DFT results

Task: estimate the r²SCAN result for interstitial C at the asymmetric 53° grain boundary (12 -10 -2 3)/(-4 -6 10 13) in hcp Ru (site at rank 104 of 123 in descending stability according to a machine-learned interatomic potential, solute atoms per area 0.77 nm⁻²) (remark: not checked against measurements).
Answer: segregation energy from its most stable site in bulk Ru (negative if bound) 0.24 eV